First-principles data

compound	space group	system	functional	remark	result
ScAlN2	R3m, #160	neutral Al vacancy (VAl), supercell size: 28 atoms, reference: pure elements	MACE-MPA-0 (machine-learned potential)	-	formation energy E_f 7.2 eV
MoSSe	Cm, #8	-	LDA	doubtful: it includes the strain energy of another functional's geometry	formation energy -0.9 eV per atom
(001)-oriented NaCl-type ScBi surface	-	9.0-Å-thick slab	GGA-PBEsol	-	mean NN distance 2.915 Å; distance between the top and bottom atomic planes of the slab 6.203 Å; separation of the closest pair of atoms 2.855 Å
Fe2Ni	P-3m1, #164	-	GGA-PBEsol	-	mean density of states in a window of roughly ±0.2 eV centred on EF 1.269 states/eV per atom; ⟨vF⟩ 2.576 10⁵ m/s; near-EF spin polarization -70.60 %; highest spin magnetic moment among all atomic sites 2.567 μ_B